Simulation summary

MACE-MPA-0 (machine-learned potential) run on RuRh2Co [R-3m] finished: lowest zone-centre optic mode frequency (negative when imaginary) = 97.52 cm^-1
DFT-PBEsol run on SrAgCu [I-4m2] finished: lowest zone-centre optic mode frequency (negative when imaginary) = 69.48 cm^-1
DFT-PBEsol run on Nb4Mn5Al [P4/mmm, #123] finished: lowest zone-centre optic mode frequency (negative when imaginary) = 61.36 cm^-1
DFT-PBEsol run on CsAlSe2 [Ama2, #40] finished: lowest zone-centre optic mode frequency (negative when imaginary) = 21.14 cm^-1
MACE-MPA-0 (machine-learned potential) run on In8Sn3 [C2/m] (remark: doubtful: it relaxed to a cell whose proportions differ from the given one's by over 8%) finished: lowest zone-centre optic mode frequency (negative when imaginary) = 20.84 cm^-1
DFT-PBEsol run on CaScCuSe3 [P21/m, #11] finished: lowest zone-centre optic mode frequency (negative when imaginary) = 59.55 cm^-1
DFT-PBEsol run on Ta3Pd [Cmmm, #65] finished: lowest zone-centre optic mode frequency (negative when imaginary) = 62.06 cm^-1
PET-OMat-S (machine-learned potential) run on PdWP2 [P63/mmc] finished: lowest zone-centre optic mode frequency (negative when imaginary) = 65.39 cm^-1